First-principles data

Ca₃Ni₄Si₄ in I4̄3m / DFT (r2SCAN) / DOS at EF 0.60 per eV per atom
NiPt₃Al₂ in Cmmm / DFT (r2SCAN) / minimum Pt–Al interatomic distance 2.59 Å / minimum Ni–Pt interatomic distance 2.64 Å
Pb₂Ti₄O₉F₂ in C2/m / DFT (r2SCAN) / electron band mass 2.40 m_e
ReSi (rhenium monosilicide) in P2₁3 / DFT (r2SCAN) / mean Bader effective charge QB of Re -0.46 e / mean Bader effective charge QB of Si 0.46 e
MgB₂O₄ (magnesium metaborate) in Pbcn / r2SCAN shifted to the HSE06 gap / direct-transition absorption onset at α = 1 × 10⁴ cm⁻¹ 7.47 eV / theoretical absorption onset relative to the band gap 0.44 eV / direct-transition absorption onset at α = 10 × 10⁴ cm⁻¹ 8.48 eV / direct-transition absorption coefficient α(589 nm) 0.00 per μm / maximum theoretical PV efficiency for a 0.5-micrometer-thick absorber (direct absorption only) 0.0 %
SrZnBi2 in I4/mmm / r2SCAN+rVV10 / elastic constant C11 86.5 GPa / elastic constant C12 35.2 GPa / elastic constant C13 23.1 GPa / elastic constant C33 44.8 GPa / elastic constant C44 18.2 GPa / elastic constant C66 39.0 GPa
Ti₅ZnGa₃ in P6₃/mcm / DFT (r2SCAN) / compression modulus 124 GPa
Mg3RhGa in Cmcm / DFT (r2SCAN) (remark: metallic, and in good metals electrons carry most of the heat) / bulk modulus divided by modulus of rigidity 2.00 / compressional wave velocity 5.33 km/s / shear wave velocity 2.92 km/s / average sound velocity 3.26 km/s / Debye temp. 370 K / lower limit of lattice thermal conductivity 0.91 W m-1 K-1
K₂MgNp₂Se₆ in C2/m, 237Np Mössbauer spectrum / r2SCAN+rVV10 / isomer shift at Np nuclei (NpAl₂ standard) -2 mm/s
Ti3PtN in I4/mcm / DFT (r2SCAN) / Ti 3d PDOS at EF (states/eV/Ti atom) 0.69 / Pt 5d PDOS at EF (states/eV/Pt atom) 0.21 / N 2p PDOS at EF (states/eV/N atom) 0.033
HfIrCu in Cmcm / DFT (r2SCAN) / compression modulus 196 GPa
Y₃PtSi₃ in C2/m / DFT (r2SCAN) / wavelength of the reflectance dip 740 nm / R_min at the reflectivity dip 42 %